Computed values

When the point defect Pb_Sn (site 1 of 2) in orthorhombic SnSiGe2 [Pmc21, #26] (1 in 8) is calculated with DFT-HSE06, the energy of substitution is 0.58 eV. When the point defect Sb_Al in C38-type MnAlGe (1 in 8) is calculated with DFT-PBEsol, the electronic density of states near the Fermi level (within about 0.4 eV) is 0.603 states/eV per atom, the near-EF spin polarization is -47.88 %, the total spin magnetic moment of the cell is 11.45 μB and the largest atomic spin magnetic moment is 1.598 μB. When monoclinic Cs2BaSn2Te4 [C2/m, #12] is calculated with DFT-HSE06, the computed widest band gap in the vicinity of the Fermi level is 1.091 eV and the computed energy gap between occupied and unoccupied states is 1.091 eV. When the point defect Pb_In in cubic HfAu2In [Fm-3m, #225] (1 in 8) is calculated with DFT-PBEsol, the electronic density of states near the Fermi level (within about 0.4 eV) is 0.342 states/eV per atom. When the point defect Sb_Ir in cubic Cs2KIrF6 [Fm-3m, #225] (1 in 4) is calculated with DFT-HSE06, the computed widest band gap in the vicinity of the Fermi level is 4.623 eV and the computed energy gap between occupied and unoccupied states is 4.623 eV. We ran r²SCAN+D3(BJ)-ATM on the point defect Sn_Al (5-fold site) in tetragonal Ca2Pt4Al3Si [P-4m2, #115] (1 in 12) and found that its electronic density of states near the Fermi level (within about 0.4 eV) is 0.444 states/eV per atom. We ran DFT-r2SCAN on the neutral point defect Sb_Nb in Cr3Si-type Nb3Sb (32-atom cell) and found that its mean radial shift ⟨Δr⟩ of the defect's first neighbours (negative if inward) is 0.044 Å and its maximum atomic displacement in the host lattice is 0.124 Å. When the (100) surface of alpha-V2O5 [Pmmn] (5.3 Å film) is calculated with SG4, the ionization energy is 8.15 eV. We ran SCAN on a two-dimensional (2D) nanosheet of triclinic Si2Te2I [P-1, #2] (4 layers) and found that its computed lowest direct band-gap energy E_dir is 2.011 eV. When a hexagonal Mn3Ge(10-11) slab [P63/mmc, #194] (15.0 Å film) is calculated with DFT-PBEsol (remark: doubtful), the average nearest-neighbor distance is 2.449 Å, the z_max − z_min of the slab's atomic positions is 14.20 Å and the smallest interatomic separation is 2.360 Å. When a thin (100)-oriented layer of CaRuCuSi2 (about 8 Å thick) is calculated with DFT-PBEsol, the a-axis lattice constant is 3.980 Å, the unit-cell edge length b is 10.10 Å, the average nearest-neighbor distance is 2.455 Å and the separation of the outermost nuclei along the surface normal is 6.356 Å. We ran DFT-PBEsol on an orthorhombic NbRhNi(1 0 0) slab [Amm2, #38] (5.8 Å film) and found that its WF is 4.45 eV.